Crystal	Symmetry	experimental value	Method	Result
Ni2P	P-62m	formation enthalpy -44 kcal/mol (298 K)	the RPA on formation and cohesion (on PBEsol's orbitals)	ΔEf^RPA -0.42 eV/atom
Be2PN3	Cmc21	-	the RPA on formation and cohesion (on PBEsol's orbitals)	ΔEf^RPA -1.04 eV/atom; E_coh (RPA) 5.08 eV/atom
Li4Ca3Si2N6	C2/m	-	the RPA on formation and cohesion (on PBEsol's orbitals)	ΔEf^RPA -1.06 eV/atom; E_coh (RPA) 4.26 eV/atom
Ba2Hg	I4/mmm	-	the RPA on formation and cohesion (on PBEsol's orbitals)	ΔEf^RPA -0.40 eV/atom; E_coh (RPA) 1.69 eV/atom
Y5Si3	P63/mcm	-	the RPA on formation and cohesion (on PBEsol's orbitals)	ΔEf^RPA -0.78 eV/atom; E_coh (RPA) 4.92 eV/atom
Sb2O5	C2/c	formation enthalpy -230 kcal/mol (298 K), cohesive energy 4.2 eV per atom	the RPA on formation and cohesion (on PBEsol's orbitals)	ΔEf^RPA -1.36 eV/atom; E_coh (RPA) 3.85 eV/atom
LaAuSb	P63/mmc	-	the RPA on formation and cohesion (on PBEsol's orbitals)	ΔEf^RPA -1.04 eV/atom
Ni3Sb	Pmmn	formation enthalpy -75.3 kJ/mol (δ)	the RPA on formation and cohesion (on PBEsol's orbitals)	ΔEf^RPA -0.15 eV/atom